Simulation summary

With DFT (r2SCAN), we obtain for neutral chromium on the cobalt site in CrCoAl5 in P4/mmm, #123 (28-atom supercell, referenced to the pure elements) an E_f of 2.24 eV. With hybrid DFT (HSE06), we obtain for a neutral oxygen interstitial in Y3Pt8Cu in P1, #1 (36-atom supercell, referenced to the pure elements) (remark: doubtful: it includes the strain energy of another functional's geometry) an E_f of -1.79 eV. With DFT-LDA, we obtain for a neutral Sc vacancy (12-fold site) in Sc8Se in P-62m (27-atom cell, Se-rich) (remark: doubtful: it includes the strain energy of another functional's geometry) an E_f of 1.73 eV. With DFT (PBEsol), we obtain for a neutral Sr-on-Ti antisite in Sr2TiTaO6 in Fm-3m (40-atom cell, from the pure elements) an E_f of 5.29 eV. Calculations on neutral titanium on the hafnium site in Hf3Zr3TiN8 in R-3m, #166 (30-atom supercell, referenced to the pure elements) with DFT (r2SCAN) (remark: doubtful) yield an E_f of 0.49 eV. Calculations on neutral nickel on the gallium site in FeCoNiGa in I-4m2, #119 (32-atom supercell, referenced to the pure elements) with DFT (PBEsol) yield an E_f of 0.77 eV. With r²SCAN+SOC, we obtain for a neutral B interstitial in Sc2HfB6 in P6/mmm (27-atom cell, from the pure elements) (remark: doubtful: it includes the strain energy of another functional's geometry) an E_f of 4.22 eV. With hybrid DFT (HSE06), we obtain for a neutral vacancy on the phosphorus sublattice (4-fold site) in Na3Ca3InP4 in P6_3mc, #186 (44-atom supercell, referenced to the pure elements) (remark: doubtful: it includes the strain energy of another functional's geometry) an E_f of 3.38 eV.